First-principles data

hydroxylated α-cristobalite SiO₂(101) (single silanols, 4.9 OH/nm²), band of the O-H stretch of weakly hydrogen-bonded OH bonded to Si (the higher in wavenumber of 2 such; 2 modes per cell) at the reacting site before the step O-H* + Hf(MeCp)2Me(OMe) → O-Hf(MeCp)2Me* + MeOH, supercell cross-section 1.6 nm² | PBEsol (remark: not checked against measurements) | out-of-plane IR intensity per cell 4.4 km/mol